DFT results

PBE+D3 run on Li2BaSrB6S12 (P1) finished: reciprocal of the direction-averaged inverse hole effective mass = 2.169 mₑ, mixing energy relative to LiBaB3S6 and LiSrB3S6 in the Cc structure = 0.692 meV/atom
PBE+D3(BJ) run on InGaSe2 (R3m) finished: reciprocal of the direction-averaged inverse hole effective mass = 0.121 mₑ
DFT-PBE run on ordered Si0.5Ge0.5O2 (P6_3, hexagonal) finished: reciprocal of the direction-averaged inverse hole effective mass = 2.151 mₑ
PBE+D3(BJ) run on 2H-PbI2, isolated sheet, layer number N = 1 finished: reciprocal of the direction-averaged inverse hole effective mass = 1.127 mₑ
DFT (LDA) run on BiSb5Se3Te6 (Cm), sheet, 2 layers finished: reciprocal of the direction-averaged inverse hole effective mass = 0.268 mₑ
DFT-PBEsol run on Sr2HfZrO6 (I4/m) finished: reciprocal of the direction-averaged inverse hole effective mass = 2.308 mₑ
DFT-PBE run on barium lead tin oxide (BaPbSn2O6) (Pmm2, orthorhombic) (remark: doubtful) finished: reciprocal of the direction-averaged inverse hole effective mass = 1.280 mₑ
PBE+D3(BJ) run on TiBr4 (C2/c) finished: reciprocal of the direction-averaged inverse hole effective mass = 0.915 mₑ
DFT-PBEsol run on indium gallium telluride (InGaTe5) (I-4, tetragonal) finished: reciprocal of the direction-averaged inverse hole effective mass = 0.287 mₑ, modulus of rigidity (Hill average) = 17.05 GPa, Hill-averaged Young's modulus = 40.25 GPa, frequency of the highest optical mode at Γ in the computed cell = 207.8 cm⁻¹, mixing energy relative to Ga2Te5 and In2Te5 in the I4/m structure = 4.806 meV/atom, polycrystalline Poisson's ratio ν (Hill average) = 0.180
DFT-PBEsol run on B2Al2AsPSb2 (R3m) finished: reciprocal of the direction-averaged inverse hole effective mass = 0.237 mₑ
vdW-DF-C09 run on Hf2ZrTiS8 (P2/m), sheet, 3 layers finished: reciprocal of the direction-averaged inverse hole effective mass = 0.225 mₑ
PBE+D3(BJ) run on ordered BiSb3Se2.5S0.5Te3 (Pm, monoclinic) finished: reciprocal of the direction-averaged inverse hole effective mass = 0.154 mₑ, mixing energy relative to BiSb3Se3Te3 and BiSb3S3Te3 in the R3m structure = 3.054 meV/atom
DFT-PBEsol run on 2H-MoTe2 (P63/mmc), sheet, 3 layers (remark: doubtful) finished: reciprocal of the direction-averaged inverse hole effective mass = 1.891 mₑ
SCAN run on ordered Sn0.5Ge0.5Se (P2_1/m, monoclinic), isolated sheet, number of layers: 2 finished: reciprocal of the direction-averaged inverse hole effective mass = 0.250 mₑ
DFT-r2SCAN run on ordered Cs0.25Rb0.75F (Pm-3m, cubic) (remark: doubtful) finished: reciprocal of the direction-averaged inverse hole effective mass = 1.690 mₑ
WC run on Al2InB3As6 (Cm) finished: reciprocal of the direction-averaged inverse hole effective mass = 0.174 mₑ
DFT (LDA) run on ZnSiCl6, isolated sheet finished: reciprocal of the direction-averaged inverse hole effective mass = 1.465 mₑ
DFT-r2SCAN run on Sc6AlInN8 (Pmm2) finished: reciprocal of the direction-averaged inverse hole effective mass = 0.461 mₑ, mixing energy relative to Sc3InN4 and Sc3AlN4 in the Pmmm structure = -1.596 meV/atom
DFT-PBE run on tantalum niobium oxide (TaNb5O15) (P1, triclinic) finished: reciprocal of the direction-averaged inverse hole effective mass = 1.982 mₑ
PW91 run on Al5InP3As3 (P1, triclinic) finished: reciprocal of the direction-averaged inverse hole effective mass = 0.262 mₑ
DFT-PBE run on HfPbSi4N8 (P1, triclinic) finished: reciprocal of the direction-averaged inverse hole effective mass = 1.209 mₑ, modulus of rigidity (Hill average) = 88.26 GPa, Hill-averaged Young's modulus = 221.0 GPa, frequency of the highest optical mode at Γ in the computed cell = 990.9 cm⁻¹, mixing energy relative to PbSi2N4 and HfSi2N4 in the Cc structure = 26.17 meV/atom
DFT-PBE run on ordered AlAs0.5Sb0.5 (P3m1, trigonal) (remark: doubtful: the gap is so narrow that the bands may be inverted) finished: reciprocal of the direction-averaged inverse hole effective mass = 0.201 mₑ
DFT-PBE run on YSc2AlGa2N6 (Pmm2) finished: reciprocal of the direction-averaged inverse hole effective mass = 0.535 mₑ
PBE+D3(BJ) run on In6Se5S (Cm, monoclinic) finished: reciprocal of the direction-averaged inverse hole effective mass = 0.129 mₑ
DFT (LDA) run on coccinite (HgI2), isolated sheet, number of layers: 3 finished: reciprocal of the direction-averaged inverse hole effective mass = 0.654 mₑ
PBE+D3(BJ) run on BiSbBr6 (C2, monoclinic) finished: reciprocal of the direction-averaged inverse hole effective mass = 2.070 mₑ, modulus of rigidity (Hill average) = 5.64 GPa, Hill-averaged Young's modulus = 14.48 GPa, frequency of the highest optical mode at Γ in the computed cell = 179.7 cm⁻¹, mixing energy relative to BiBr3 and SbBr3 in the C2/m structure = 0.188 meV/atom
rev-vdW-DF2 run on tin bismuth niobium oxide (Sn2BiNbO6) (R3, rhombohedral) finished: reciprocal of the direction-averaged inverse hole effective mass = 0.672 mₑ
DFT-PBEsol run on LaScTaNbO8 (I-4, tetragonal) finished: reciprocal of the direction-averaged inverse hole effective mass = 1.730 mₑ
DFT-PBE run on W3MoSeS5Te2 (Pm) finished: reciprocal of the direction-averaged inverse hole effective mass = 0.934 mₑ
DFT-PBE run on Y4O4Br3Cl (I4mm) finished: reciprocal of the direction-averaged inverse hole effective mass = 1.028 mₑ
DFT-PBEsol run on HfZrSi2O8 (Pm) finished: reciprocal of the direction-averaged inverse hole effective mass = 2.586 mₑ
r2SCAN+D3(BJ) run on ordered InSe0.5S0.5 (R3m, rhombohedral), isolated sheet, layer number N = 1 (remark: doubtful) finished: reciprocal of the direction-averaged inverse hole effective mass = 3.559 mₑ